First-principles data

r2SCAN ΔSCF on r2SCAN+rVV10 geometries predicts that a surface Zn atom (bonded to 4 O, and to O of the adsorbate; 1.2 Å below the adsorbate-free surface's top heavy atom; one of 2 alike) beside intact adsorbed hexafluoroacetylacetone (enol) on hydroxylated (0001) slab of wurtzite ZnO (bridging OH: 5.6 nm⁻²) (adsorption density 0.92 nm⁻²) (remark: its lab check passed, but had no case like this; the slab has an unscreened polarization field; the slab's own field lowers the top's lines by roughly 0.2 eV against the substrate's; a bond of the surface opens) has a Zn 2p3/2 CLS relative to the substrate component of 0.20 eV and a ΔBE_initial(Zn 2p3/2) vs. substrate peak of -0.10 eV.